DFT results

[mBEEF] RbKCd2As2 (P-3m1), (11-20) surface, 11.3 Å film: ionisation energy = 4.17 eV
[HSE06 hybrid DFT] Mg₂PtGaO₆ (R3), Si-on-Ga substitution (SiGa), 1 in 4: substitutional energy = -3.73 eV
[PET-MAD-S 1.6 (machine-learned potential)] Y₃ScC₂Se₂ (P3m1): B0 = 96 GPa
[r²SCAN+D3(BJ)] La₃TaO₇ (P1̄): computed max. energy gap near EF = 4.177 eV, computed E_gap (HOMO-LUMO) = 4.177 eV; vs experiment: La3TaO7 (orthorhombic weberite, Cmcm): band gap 4.6 eV
[HSE06 hybrid DFT] ilmenite-type NiTiO₃, Hf-on-Ni substitution (HfNi), 1 in 8 (remark: not the ground state): computed max. energy gap near EF = 3.159 eV, computed E_gap (HOMO-LUMO) = 0.000 eV, total magnetization of the cell = 12 μ_B, maximum site-projected spin moment = 1.706 μ_B
[HSE06 hybrid DFT] ordered Hf₀.₅Zr₀.₅V₂ (F4̄3m), Ta-on-Hf substitution (Ta(Hf)), 1 in 4 (remark: doubtful: the cells may differ in a second way, such as a distortion that only some of them made, so their differences needn't come from the stated change): near-Fermi-level density of states (DOS, window half-width ≈ 0.4 eV) = 1.468 states/eV per atom
[HSE06 hybrid DFT] corundum-type In₂S₃, Re-on-In substitution (ReIn), 1 in 12 (remark: doubtful: it includes the strain energy of another functional's geometry): substitutional energy = 2.24 eV
[HSE06 hybrid DFT] Pt₇Ag₅ (P2/m), (100) surface, 17.8 Å film (remark: doubtful: it includes the strain energy of another functional's geometry): surface energy γ = 1.55 J/m2
[r2SCAN meta-GGA] ScGaAl₂N₄ (Pm): εs = 10.2
[r2SCAN meta-GGA] CsHSe (R3m), Sb substituting for Se, 1 in 16 (remark: doubtful: the run may have ended in a false, metastable or unconverged electronic or spin state): computed E_gap (HOMO-LUMO) = 0.000 eV
[GGA-PBEsol] orthorhombic Cu₂GeSe₃, Pt-on-Ge substitution (PtGe), 1 in 5 (remark: doubtful: it relaxed to a cell whose proportions differ from the given one's by over 8%): substitutional energy = 0.76 eV
[r2SCAN meta-GGA] MgGaAlSeS₂Te (P1): B0 = 40 GPa
[r2SCAN meta-GGA] ScCu₆O₈ (Fm3̄m): a = 9.081 Å
[r²SCAN+rVV10] Nb3MoS7Se (R3m), neutral S vacancy (site 7 of 7), 36-atom cell: average outward displacement of the defect's nearest neighbors = 0.192 Å, greatest distance moved by any host atom = 0.527 Å
[TASK] AgGaP2S6 (C2): computed bandgap = 1.97 eV
[r2SCAN meta-GGA] CdZn3S4 (Pmn21), (010) surface, 13.4 Å film: ionisation energy = 5.90 eV
[GGA-PBEsol] Co₂PdNi₅ (R3m), (112̄0) surface, 3.8 Å film: nearest-neighbor distance averaged over all atoms = 2.330 Å, extent of the slab's atomic coordinates along the surface normal = 2.825 Å, minimum interatomic distance = 2.218 Å
[rMS-RPBEl] LaPdAgSn₂ (P4/nmm), (100) surface, 9.1 Å film: work function Φ = 3.88 eV
[HSE06 hybrid DFT] SrOs2O6 (P-31m), (10-11) surface, 3.4 Å film: ionisation energy = 4.83 eV
[GGA-PBEsol] Sc₃Mo₄ (I4/mmm): near-Fermi-level density of states (DOS, window half-width ≈ 0.2 eV) = 0.982 states/eV per atom, shear modulus (VRH average) = 59.92 GPa, Young's modulus (Voigt–Reuss–Hill average) = 153.1 GPa, elastic constant C11 = 272.0 GPa, elastic constant C12 = 63.25 GPa, elastic constant C13 = 64.50 GPa
[HISS+SOC] Mg₂Zn₃S₄Se (Cm), (010) surface, 5.9 Å film: ionisation energy = 6.99 eV
[r2SCAN meta-GGA] K₂SCl₆ (Fm3̄m): electron effective mass m* = 0.50 m₀
[HSEsol+SOC] In₂Se (P6₃/mmc), (0001) surface, 22.5 Å film: computed bandgap = 0.00 eV
[r²SCAN+SOC] Y₂IrSi (C2), Pt-on-Ir substitution (PtIr), 1 in 7 (remark: doubtful: it includes the strain energy of another functional's geometry): substitutional energy = -0.68 eV